Calculated properties

- PdV3N (R-3m, rhombohedral): mBEEF electronic density of states near the Fermi level (within about 0.4 eV) 0.951 states/eV per atom
- ordered PbS0.875Se0.125 (Cmmm, orthorhombic): HSE06 calculated largest energy gap near the Fermi level 0.804 eV, calculated E_LUMO − E_HOMO 0.804 eV
- ordered In0.375Al0.625P (R3m, rhombohedral), Sb(P) defect (site 1 of 8), 1 in 24: HSE06 (remark: doubtful: it includes the strain energy of another functional's geometry) substitution energy E_sub 1.2 eV
- Rh2Sc7Se2 (Imm2, orthorhombic): r2SCAN calculated band gap 0.0 eV
- NiRb3O2, (100) film, about 9 Å thick, with Cs for the outermost Rb: r2SCAN VBM depth below vacuum 1.5 eV
- TiCu2AgS4 (I-42m, tetragonal), Br(S) defect, 1 in 16: MACE-MPA-0 (machine-learned potential) substitution energy E_sub -0.5 eV
- ZrHf5C3N3 (P3m1, trigonal): TM electronic density of states near the Fermi level (within about 0.4 eV) 0.220 states/eV per atom
- Cd6S4SeTe (R3, rhombohedral), neutral V(Cd) defect (next to 4 S), 24-atom cell: HSE06 calculated largest energy gap near the Fermi level 1.797 eV, calculated E_LUMO − E_HOMO 0.000 eV
- AgAu (P-6m2, hexagonal): rSCAN electronic density of states near the Fermi level (within about 0.4 eV) 0.271 states/eV per atom
- wurtzite-stannite HgCu2GeS4, Cd(Hg) defect, 1 in 4: HSE06 calculated largest energy gap near the Fermi level 1.336 eV, calculated E_LUMO − E_HOMO 1.336 eV; vs experimental value: undoped HgCu2GeS4 (high-temperature orthorhombic, Pmn21): band gap = 1.6 eV
- InRh2Hf2 (P4/mbm, tetragonal): HSE06 calculated band gap 0.0 eV
- Mg2CaAsSb (P3m1, trigonal), neutral Ca(Mg) defect (4-fold site), 45-atom cell, from the pure elements: r2SCAN energy of formation -0.2 eV
- AlInLa(11-20) (P-6m2, hexagonal), 4.8 Å film: PBEsol E_surf 1.2 J/m2
- Al2GaP2Sb(100) (I-4m2, tetragonal), 8.0 Å film: r2SCAN calculated minimum vertical band gap 1.175 eV
- HoOH (F-43m, cubic): r2SCAN V/N 12 Å^3/atom
- AgNiSrGe (P4/nmm, tetragonal): PBEsol lowest optical phonon frequency at Γ (imaginary shown as negative) 35.25 1/cm